Computed values

Within r2SCAN, F on O's site next to Si on Hf's site in HfO2 [Pca21] (charge +1, at a 3-fold site of O, C1 symmetry, atom: the defect's F, with 2 Hf as neighbours) is found to have a Hf–F–Hf valence angle of 134 degrees.